Calculated properties

Task: estimate the r²SCAN result for Mg_Rh at the ISF on the (111) plane in metallic rhodium in Fm-3m (remark: this method missed its lab check).
Answer: change in the fault energy per 1% of sites (estimated for a dilute random solution) -14.5 mJ/m²

Task: estimate the r²SCAN result for a P-for-O substitution (P_O) in yttrium aluminum garnet (Y3Al5O12).
Answer: distance from the P atom to its nearest neighbour, Al (charge 0) 2.15 Å, displacement of the P atom from the lattice site (charge 0) 0.37 Å, distance from the P atom to its nearest neighbour, Al (charge -1) 2.11 Å and displacement of the P atom from the lattice site (charge -1) 0.34 Å

Task: estimate the HSE06 on r2SCAN geometries result for an O atom (bonded to 1 In, 2 Ga and 1 Zn; to 1 In and 2 Ga without the defect; 3.56 Å from the defect) at an O vacancy (charge 0; the missing O was bonded to 3 In and 1 Zn; nearest metals In at 1.7 Å, Zn at 1.7 Å, In at 2.3 Å, In at 2.6 Å and Ga at 3.6 Å) in non-crystalline InGaZnO4 (remark: such values missed their lab check; a learned potential made the glass).
Answer: quadrupole coupling C_Q of ¹⁷O 3.86 MHz

Task: estimate the RPBE//r2SCAN+rVV10 result for the reaction Zr* + 4 F* + 3 HBr(g) → Zr vacancy + ZrFBr3(g) + 3 HF(g) at a top Zr atom (originally bonded to 6 F) on (100) crystal plane of beta-phase ZrF4, as a surface (1.54 nm² cell) (remark: r2SCAN+rVV10 missed its lab check on which materials etch).
Answer: overall reaction energy per atom removed 1.35 eV

Q: What does rev-vdW-DF2 give for CH3 on Al/Ni-terminated NiAl(110) with 12.8 preadsorbed Al atoms/nm² (0.94 nm² cell) (remark: the surface itself rearranges)?
A: The shortest bond from adsorbate C to surface Al is 1.97 Å and the C-H bond length within the adsorbate is 1.10 Å.

Q: What does ωB97M-V/C-PCM//B3LYP-D4 give for the aqueous cleavage of the Si-Si bond of Si(SiH3)(NH2)(OH)-SiH3 (a cluster model of silicon with nitrogen) by OH⁻ (3 further explicit waters, etchant at 1 mol/L, associative path) (remark: this method missed its lab check)?
A: The Gibbs energy of the reactant complex relative to the separated reactants (25 °C) is -6.5 kJ/mol, the Gibbs energy of the first transition state relative to the separated reactants (Si-O forms, 25 °C) is 37.9 kJ/mol, the Gibbs energy of the first intermediate relative to the separated reactants (adduct, 25 °C) is 6.4 kJ/mol, the Gibbs energy of the second transition state relative to the separated reactants (Si-Si breaks, 25 °C) is 7.3 kJ/mol, the Gibbs energy of the second intermediate relative to the separated reactants (with the bond broken and a new group on the center, 25 °C) is -24.4 kJ/mol and the Gibbs energy of the third transition state relative to the separated reactants (H transfer, 25 °C) is -14.6 kJ/mol.

Q: What does HSE06+D3(BJ) give for an S vacancy near the interface of amorphous Al2O3 on one-layer MoS2 (1.5 Å into the monolayer MoS2 from interface 2, at a site bonded to 3 Mo) (remark: one site in one model; this method missed its lab check)?
A: The vertical level above valence band of monolayer MoS2 (charge +1 to 0) is 0.34 eV, the relaxation energy after the vertical transition (charge +1 to 0) is 0.21 eV and the mass-weighted displacement ΔQ between the charge states (+1/0) is 5.8 amu^½ Å.

Q: What does ωB97M-V/SMD//B3LYP-D4 give for the first intermediate in the aqueous cleavage of the Si-O bond of Si(CH=CH2)(OH)2-OSiH3 (a cluster model of a low-k film or a silane's monolayer) by HF (3 further explicit waters, etchant at 1 mol/L, associative path; at this point: adduct)?
A: The Si-O Wiberg bond order (bond to the leaving group) is 0.48, the intrinsic atomic orbital charge on the central Si is 1.80 e, the intrinsic atomic orbital charge on the leaving O is -0.99 e and the Si-F Wiberg bond order (new bond) is 0.46.

Q: What does r2SCAN+rVV10 give for the reaction O-H* + O-Zr(C5H5)(NMe2)2* → (O)2Zr(C5H5)(NMe2)* + HNMe2 (later ligand exchange; following O-H* + ZrCp(NMe2)3 → O-Zr(C5H5)(NMe2)2* + HNMe2; the grafted Zr is bonded to two O of the surface) on hydroxylated m-ZrO2(-111) with 4.5 bridging OH groups per nm² (1.33 nm² cell) (remark: may be largely strain)?
A: The length of the new Zr-O bond in the product is 2.00 Å.

Task: estimate the rev-vdW-DF2 result for SiBr2Cl* → SiBrCl* + Br* on the Si-terminated (10-11) surface of hexagonal MoSi2 (remark: the surface itself rearranges).
Answer: Si-Br distance in the transition state (breaking bond) 2.91 Å, magnitude of the transition state's imaginary frequency (rigid slab) 115 cm-1, net Bader charge on the adsorbate in the transition state -0.57 e and zero-point correction to the forward barrier -0.02 eV

Task: estimate the rev-vdW-DF2 result for cyclic C(CH)CHCHCHCH adsorbed on the Ir(211) surface.
Answer: shortest bond from adsorbate C to surface Ir 1.99 Å and longest C-C bond length within the adsorbate 1.50 Å

Q: What does HSE06-D3(BJ)//r2SCAN+rVV10 give for (cyclopentadienyl)trimethoxohafnium adsorbed on Cu2O(100) with bridging OH at an areal density of 5.6/nm², standing in for copper's native oxide (1.43 nm² cell) (remark: not checked against measurements)?
A: The molecular adsorption energy (negative if bound) is -1.32 eV.

Task: estimate the ωB97M(2) with measured sublimation enthalpies and rev-vdW-DF2's formation energy of the solid result for the reaction 2 Ni(EtCp)2(g) + 1/2 Si2Cl6(g) + 7/2 H2(g) → Ni2Si(s) + 4 EtCpH(g) + 3 HCl(g) (EtCpH: 1-ethylcyclopentadiene) (remark: the same calculation in ωB97M-V missed its lab check).
Answer: reaction enthalpy at 298 K 0.87 eV

Q: What does ωB97M-V/SMD//B3LYP-D4 with no outer waters give for the aqueous half-reaction [MoO3F2(H2O)]²⁻ + H⁺ + e⁻ ⇌ [MoOF2(OH)3]²⁻ (remark: this method missed its lab check; the method's mean absolute error on like measurements is 0.49 V)?
A: The standard reduction potential vs SHE is 0.17 V.

Task: estimate the rev-vdW-DF2 result for the reaction SiI3OH* → SiI2OH* + I* on Si-terminated tetragonal WSi2(112) (remark: this method missed its lab check).
Answer: activation barrier from the adsorbed reactant 0.18 eV and energy of the transition state relative to the gas-phase reactant -0.64 eV

Task: estimate the r2SCAN on HSE06 geometries result for a Cu-for-Ti substitution (Cu_Ti) in rutile titania (charge 0, spin 3/2, about C1 symmetry, nucleus: O with 2 Ti at 1.87 to 1.98 Å and 1 Cu at 1.97 Å, 1.97 Å from the atom with the most spin, mean of 2 alike) (remark: a lower, rearranged state exists).
Answer: quadrupole coupling eQVzz/h of ¹⁷O -4.06 MHz and net spin on the atom (in its Voronoi cell) 0.135 electrons